Computed values

We ran PET-MAD-S 1.6 (machine-learned potential) on orthorhombic Ti3Sn and found that its E_f is -0.33 eV per atom.
When WMoTe4 [Pmn21] is calculated with optB86b-vdW (remark: doubtful: it includes the strain energy of another functional's geometry), the E_f is -0.15 eV per atom.
When a neutral vacancy on the germanium sublattice (site 2 of 3) in monoclinic Ge5Si9 [C2] (Si-rich environment, 28 atoms per supercell) is calculated with r²SCAN (remark: doubtful: it includes the strain energy of another functional's geometry), the E_form is 4.38 eV.
When cubic ordered Sc0.25In0.75N [Pm-3m] is calculated with r²SCAN, the Debye temperature from elastic wave velocities is 559.9 K.
When a (10-10) thin film of diniobium carbide (Nb2C) (thickness ≈ 8 Å, V substituted for the outermost Nb) is calculated with GGA-PBE, the calculated bandgap energy is 0.00 eV.
We ran r²SCAN on a neutral vacancy on the carbon sublattice in tetragonal Sc2BC2 [I4/mmm] (calculated in a cell of 25 atoms) and found that its mean outward displacement of first-shell atoms from the defect site is 0.046 Å and its largest displacement of a host atom is 0.230 Å.
When orthorhombic CdZn3S3O [Amm2] is calculated with GGA-PBEsol, the volume per atom is 19.2 Å^3/atom.
When a sodium substitutional on potassium in cubic Rb2KGaF6 (sublattice concentration 1/4) is calculated with MACE-MPA-0 (machine-learned potential), the ΔE_sub is 0.07 eV.
Measurements on MgO (Fm-3m) find an ionisation energy of 6.7 eV (MIES). When the (110) face of B3 magnesium oxide (6.5 Å thick film) is calculated with HSE06@PBE, the ionization energy is 6.93 eV.
We ran RPBE on cubic MgCuSn [F-43m] and found that its density of states N(E) averaged over approximately EF ± 0.4 eV is 0.340 states/eV per atom.
When orthorhombic ordered WGe0.5Si1.5 [Cmmm] is calculated with SevenNet-0 (machine-learned potential), the volume per atom is 14.1 Å^3/atom.
We ran r²SCAN on an antimony substitutional on tin in tetragonal SnSi5 [I-4m2] (sublattice concentration 1/5) (remark: doubtful: it includes the strain energy of another functional's geometry) and found that its ΔE_sub is 0.53 eV.